Calculated properties

| compound | space group | case | experimental value | theory | remark | formation energy [eV per atom] |
|---|---|---|---|---|---|---|
| alpha-MgCl2 | R-3m, #166 | two-dimensional structure, thickness 1 layer | - | PBE+D3 | - | -1.9 |
| tetragonal Li2ClF | P4/mmm, #123 | - | - | r2SCAN | - | -2.4 |
| monoclinic lanthanum lutetium yttrium oxide (La2LuYO6) | Pm, #6 | - | - | r2SCAN | doubtful: it includes the strain energy of another functional's geometry | -3.8 |
| tetragonal Ga4Al4P3N5 | I-42m, #121 | - | - | LDA | - | -0.8 |
| alpha-TiCl3 | - | two-dimensional structure, thickness 1 layer | - | optB86b-vdW | doubtful: it includes the strain energy of another functional's geometry | -1.8 |
| orthorhombic intermetallic PdAuSn8 | C222, #21 | - | - | LDA | doubtful: it includes the strain energy of another functional's geometry | -0.2 |
| alpha-GeS | - | two-dimensional structure, thickness 1 layer | - | rev-vdW-DF2 | - | -0.3 |
| rhombohedral CdZnSeTe | R3m, #160 | - | - | PBE+D4 | doubtful: it includes the strain energy of another functional's geometry | -0.4 |
| cubic Ge3C5 | P-43m, #215 | - | - | PBE | - | 0.7 |
| rhombohedral SbScSe2Te | R3m, #160 | two-dimensional structure, thickness 1 layer | - | LDA | doubtful: it includes the strain energy of another functional's geometry | -0.8 |
| monoclinic W2SeTe3 | Pm, #6 | - | - | r2SCAN | doubtful: it includes the strain energy of another functional's geometry | -0.2 |
| monoclinic SnGeBiSb3Te8 | Pm, #6 | - | - | PBE | - | 0.0 |
| monoclinic tantalum tungsten sulfide (TaWS4) | Cm, #8 | - | - | PBE+D3(BJ) | - | -1.1 |
| GdScSi2 | Amm2 | - | - | PBE | - | -0.8 |
| monoclinic indium gallium antimonide (In3Ga2Sb5) | C2, #5 | - | - | PBEsol | - | -0.1 |
| hexagonal intermetallic IrPtAu2 | P-6m2, #187 | - | - | PBE | doubtful: it includes the strain energy of another functional's geometry | 0.3 |
| trigonal indium gallium selenide (InGaSe2) | P3m1, #156 | - | - | LDA | - | -0.5 |
| tetragonal CoPdGeSi | P4mm, #99 | - | - | LDA | doubtful: it includes the strain energy of another functional's geometry | -0.3 |
| WC-type NbN | - | - | NbN (hexagonal): formation enthalpy -55.9 kcal/mol (298 K) | PBE | doubtful: it includes the strain energy of another functional's geometry | -1.1 |
| alpha-cristobalite GeO2 | P41212 | - | GeO2 (quartz type, P3121): formation enthalpy -131.7 kcal/mol, or -1.904 eV/atom | LDA | doubtful: it includes the strain energy of another functional's geometry | -1.8 |
| rhombohedral GeIn2Te4 | R-3m, #166 | two-dimensional structure, thickness 1 layer | - | PET-OMat-S (machine-learned potential) | doubtful: it includes the strain energy of another functional's geometry | -0.2 |
| monoclinic CuGaI3Br | Cm, #8 | - | - | PET-OMAD-S (machine-learned potential) | doubtful: it includes the strain energy of another functional's geometry | -0.5 |
| SnSiO4 | Pc | - | - | LAK | doubtful: it includes the strain energy of another functional's geometry | -2.3 |
| monoclinic lead tin oxide (Pb3SnO4) | Pm, #6 | - | - | LAK | doubtful: it includes the strain energy of another functional's geometry | -1.4 |
| orthorhombic zirconium platinum germanide (ZrPtGe2) | Pmn21, #31 | - | - | PBE | - | -0.6 |
| rhombohedral aluminum gallium oxide (Al3GaO6) | R3, #146 | - | - | PBEsol | - | -2.8 |
| InGaNSb | P3m1 | - | - | LDA | doubtful: it includes the strain energy of another functional's geometry | 0.0 |
| trigonal Cd2Zn4Se3Te3 | P3m1, #156 | - | - | r2SCAN | - | -0.7 |
| MnSi2 | I4/mcm | - | - | MACE-MPA-0 (machine-learned potential) | - | -0.2 |
| orthorhombic Li2GeO3 | Cmc21, #36 | - | - | LAK | doubtful: it includes the strain energy of another functional's geometry | -2.2 |
| monoclinic aluminum gallium oxide (AlGa3O6) | Cm, #8 | - | - | PBE | doubtful: it includes the strain energy of another functional's geometry | -2.0 |
| chalcopyrite NaPN2 | I-42d | - | - | PET-OMat-S (machine-learned potential) | - | -0.7 |